crystal; space group; system; theory; remark; defect formation energy [eV]
Ga8P6AsSb; Amm2; neutral Ga vacancy (next to 3 P and 1 Sb), 32-atom cell, from the pure elements; DFT-LDA; doubtful: it includes the strain energy of another functional's geometry; 2.99
Ni8InSn2; #71; neutral Ni monovacancy (11-fold site), 33-atom simulation cell, with respect to the elemental phases; SevenNet-0 (machine-learned potential); -; 0.61